When Al-O cleavage by aqueous HO2⁻ (O-O bond preserved) in an Al(OH)2(H2O)-OAl(OH)2(H2O) cluster representing Al2O3 (3 additional explicit waters, etchant concentration 1 mol/L, via initial coordination of the entering group to the metal) is calculated with ωB97M-V/SMD//B3LYP-D4 (remark: this method missed its lab check; includes the metal's uptake of water; the metal may hold too few waters; forms with a further bridge, which can be much lower, were left out), the ΔG_TS4 relative to the sum of the isolated reactants (Al-O scission, T = 25 °C) is -17.7 kJ mol⁻¹ and the product-complex free energy at 25 °C, referenced to the free reactants is -40.0 kJ mol⁻¹.

We ran PBE0-D3(BJ)/SMD//B3LYP-D4 on the aqueous cleavage of the Si-N bond of Si(NH2)F2-NHSiH3 (a cluster model of silicon nitride) by water (helped by NH3) (3 further explicit waters, etchant at 1 mol/L, associative path) (remark: this method missed its lab check; in ωB97M-V/SMD it lies below a neighboring minimum, so is no barrier from that side) and found that its Gibbs free energy change at 25 °C from the separated reactants to transition state 4 (H-transfer step) is -2.7 kJ mol⁻¹ and its TS5 Gibbs free energy w.r.t. reactants at infinite separation (H transfer, 25 °C) is -7.7 kJ mol⁻¹.

We ran ωB97M-V/SMD//B3LYP-D4 on the aqueous SiF3-NHSi(CH3)3 + HF reaction (Si–N cleavage, SiCN cluster model) (3 additional explicit water molecules, 1 M etchant, associative mechanism) (remark: this method missed its lab check) and found that its ΔG(separated reactants → TS4) at 25 °C (H transfer with Si–N bond breaking) is 11.6 kJ mol⁻¹ and its product-complex free energy at 25 °C, referenced to the free reactants is -76.2 kJ mol⁻¹.

We ran ωB97M-V/C-PCM//B3LYP-D4 on the aqueous cleavage of the Ge-O bond of GeF3-OSi(OH)3 (a cluster model of a silicate of Ge) by water (3 additional explicit water molecules, pure water, associative mechanism) (remark: this method missed its lab check; in ωB97M-V/SMD it lies below a neighboring minimum, so is no barrier from that side) and found that its Gibbs free energy change at 25 °C from the separated reactants to transition state 4 (H-transfer step) is -15.9 kJ mol⁻¹.